Computed values

Compound & Space group & System & Method & Result \\
\hline
TiSnSe & P3m1 & - & DFT (r2SCAN) & electronic density of states near the Fermi level (within about 0.2 eV) 0.640 states/eV per atom; ⟨v$_{F}$⟩ 4.155 10⁵ m/s \\
rock-salt HfC & #225 & (1 1 0) face, 9.9-Å-thick slab & WC & electronic density of states near the Fermi level (within about 0.2 eV) 0.313 states/eV per atom \\
Ba2GeSi & - & (010) film, about 8 Å thick (on the ordered crystal's own axes), with Sb for the outermost Si & DFT-PBE & electronic density of states near the Fermi level (within about 0.2 eV) 0.867 states/eV per atom \\
NiSi2 & Fm-3m & (110) surface, 9.5 Å film & DFT-PBE & electronic density of states near the Fermi level (within about 0.2 eV) 0.320 states/eV per atom \\